Calculated properties

We ran r2SCAN+rVV10 on a shorted capacitor of polar (Pca21) Hf0.5Zr0.5O2 (001) between N-ended TiN(111) electrodes (8 cation planes thick, ordered alloy, rock-salt TiN strained to fit the film, abrupt single-domain model, polarization counted from cubic fluorite, with 1/2 O removed for each outermost cation at its top interface, polarized away from the top interface, at the interface that the polarization points away from) (remark: not checked against measurements) and found that its areal density of O(film)–N(electrode) contacts is 1.3 per nm², its shortest contact distance between film O and electrode N atoms is 1.38 Å, its interatomic distance averaged over O(film)···N(electrode) contacts is 1.38 Å, its areal density of O(film)–Ti(electrode) contacts is 3.8 per nm², its shortest contact distance between film O and electrode Ti atoms is 1.83 Å and its interatomic distance averaged over O(film)···Ti(electrode) contacts is 1.94 Å.